r²SCAN+rVV10 gives a F interstitial (F_i) in AcOF (actinium oxyfluoride) (space group R-3m, No. 166) an E_bind (single F interstitial) of 2.04 eV, an effective volume of one added fluorine atom of 3.0 Å3 and a Δμ_tot of the cell upon incorporation of a single F atom of 1 μ_B.

r²SCAN+rVV10 gives the F interstitial (F_i) in SrCaSb (space group I4/mmm, No. 139) an E_bind (single F interstitial) of 5.76 eV, an effective volume of one added fluorine atom of -7.6 Å3 and a Δμ_tot of the cell upon incorporation of a single F atom of 0.00 μ_B.